DFT results

With PBE, we obtain for O-site As (site 1 of 5) in triclinic In₂PO₅ (P-1, triclinic) (1 in 20) a total spin magnetic moment of the cell of 1 Bohr magnetons and a largest single-site spin moment (m_max) of 0.248 Bohr magnetons.
Calculations on MnP-type platinum monosilicide (0 1 0) (7.2 Å film) with PBEsol yield a surface energy of 1.7 J/m^2.